Calculated properties

PBE0-D3(BJ) on r2SCAN+rVV10 geometries gives one He atom in BSG (Si30B8O72, B:Si = 4:15) (at one cell's lowest site, centred 3.21 Å from the nearest atom of the undisturbed glass, closest contact He to O 3.21 Å) (remark: not checked against measurements; the glass is a bond-switching model) a solution energy (relative to the free gas, negative if bound) of -0.05 eV. PBEsol on HSE06 geometries gives an O vacancy with added H (charge 0; spin moment 1 μB; 0.7 Å into the orthorhombic Hf0.5Zr0.5O2 from the interface; nearest its centre are H at 0.0 Å, Hf at 2.0 Å and Zr at 2.0 Å) in a stack of layer of (100)-oriented o-Hf0.5Zr0.5O2 with an amorphous SiO2 underlayer (remark: atoms' shifts narrowly missed their lab check; one small model of the interface; the alloy is an ordered stand-in) an initial-state contribution to the defect-induced Hf 4f binding-energy shift of an atom 3.1 Å from the defect's center of 0.01 eV and an initial-state contribution to the defect-induced O 1s binding-energy shift of an atom 3.2 Å from the defect's center of 0.17 eV. r2SCAN ΔSCF on r2SCAN+rVV10 geometries gives a C atom (in C12H33HfN4; bonded to 3 H and N; C-N 1.45 Å; one of 3 alike) of reacted Hf(NEtMe)4 (turned into C12H33HfN4 (with H from the slab, on O)) on β-Si3N4(0001) (6.0 OH/nm², 6.0 NH/nm²) (coverage 0.67 per nm²) (remark: not checked against measurements; the surface is metastable, as it has a lower form; other products may be lower) a C 1s CLS referenced to C bonded to 3 H and N in free Hf(NMeEt)4, average of 4 like atoms of 0.11 eV, an initial-state effect on the C 1s CLBE shift, referenced to C bonded to 3 H and N in Hf(NEtMe)4 vapor, mean over 4 such atoms of 0.84 eV and a ΔE_FS(C 1s) vs. ⟨C(3 H, N)⟩ over 4 atoms in Hf(NEtMe)4(g) of -0.73 eV. r2SCAN-D4/SMD//B3LYP-D4 predicts that aqueous Al-P scission with HCl as the etching species (AlCl2(H2O)-PH2 cluster for AlP) (3 further explicit waters, etchant at 1 mol/L, its parts already together, a path on which the metal first binds the new group) (remark: this method missed its lab check; the change with temperature is unreliable; the metal has fewer neighbors than in many solids, so may react far more easily than its film; the metal may hold too few waters; ωB97M-V's barriers on metals are below measured ones) has a log10 of the reaction rate per bond in 1/s from the Eyring equation at 80 °C with the preassociated etchant complex at 1 M of 4.8. r2SCAN+rVV10 predicts that the band of the Hf-Cl stretch of Cl bonded to two Hf (one mode per cell) at the reacting site after the step O-H* + HfCl4 → O-HfCl3* + HCl on hydroxylated m-HfO2(001) with 7.6 bridging OH/nm² (1.1 nm² cell) (remark: the product may have lower forms) has an average interatomic distance in the bonds that stretch of 2.425 angstrom and a bond-projected interatomic force constant in Cartesian coordinates of 8.3 eV/Å². HSE06 gives a Ga dangling bond (backed by three N) with added NH2 near the interface of SiO2 on the polar faces of GaN (0.7 Å into the GaN from interface 1, the Ga face, (0001), of GaN against SiO2) (remark: one site in one model; the site was built around H, so may be tight; a lower structure may be missing; its depth differs with its charge; not checked against measurements) a dissociation energy into the defect plus a free NH2 radical (positive if bound), charge +1 conserved of 1.41 eV. r2SCAN+rVV10 gives a gain peak (mostly the O-H stretch of hydrogen-bonded OH bonded to Si; the highest in wavenumber of 3 such) in the infrared difference spectrum (after less before, reacting groups only, field normal to the surface, 20 cm-1 line width) of the step O-H* + Si(nPr)(OMe)3 → O-Si(OMe)3* + C3H8 on SiO2(101) (α-cristobalite, 4.9 single silanols/nm²) (1.6 nm² cell) (remark: not checked against measurements; the product may have lower forms) a gain in integrated IR intensity per cell, taken as that of one line of matching height of 11 km/mol. r²SCAN predicts that wurtzite AlN with Sr on 4.17% of the cation sites and Ge on 4.17% of the cation sites (stress-free, one quasi-random Al44Sr2Ge2N48 cell, lowest unconstrained path found for polarization reversal in 48 formula units) (remark: not checked against measurements) has a barrier height for polarization switching of 83.5 meV per formula unit.